Simulation summary

Q: What does r2SCAN+rVV10 give for a surface O atom (bonded to 3 Hf, and to Sn of the adsorbate; 0.4 Å below the adsorbate-free surface's top heavy atom) beside intact adsorbed Sn(NMe2)4 on pristine (-111) facet of m-HfO2 (adsorbed at an areal density of 0.76/nm²)?
A: The smallest bond length d(O–Hf) is 2.15 Å, the longest O–Hf bond length is 2.34 Å and the oxygen–tin bond distance to the adsorbate is 2.41 Å.